DFT results

RPBE predicts that S substituting for Al at the Σ3 (111)[1-10] symmetric tilt grain boundary in CsCl-type NiAl (1.76 solute atoms per nm²) (remark: not checked against measurements) has an energy of segregation from the same kind of site in bulk NiAl to the most stable site (negative if bound) of -0.71 eV.